Simulation summary

At the HISS level, Cl1 Cs1 H1 O1 Rb1 (P1) (+1.5% (001) biaxial strain, out-of-plane dimension fixed) shows a theoretical minimum direct band gap of 5.557 eV, a strain energy of 1.585 meV per atom and an average in-plane stress (tensile positive) of 0.567 GPa.

At the PBEsol level, LaAsO$_{4}$ (lanthanum arsenate) (I4$_{1}$/amd) (using the InAsO$_{4}$ cell parameters) shows a theoretical minimum direct band gap of 5.070 eV.